DFT results

Ag7Cu [Fmmm, no. 69] by TM → energy of formation 0.05 eV per atom
Mo2Co5Ir [Amm2, no. 38] by r²SCAN → net moment 0.41 μB per atom